DFT results

Within r2SCAN, TaScO4 [C2/c] is found to have an energy relative to the P-4m2 phase of -94.80 meV/atom.

NbHfO4 [I41/a] was studied in PBE (remark: doubtful: it includes the strain energy of another functional's geometry), where its energy relative to the P-4m2 phase equals 8.38 meV/atom.

Within PBE, TaAlO4 [C2/c] (remark: doubtful: it includes the strain energy of another functional's geometry) is found to have an energy relative to the P-4m2 phase of -138.9 meV/atom.

ZrHfO4 [P21/c] was studied in PBE (remark: doubtful: it includes the strain energy of another functional's geometry), where its energy relative to the P-4m2 phase equals -0.47 meV/atom.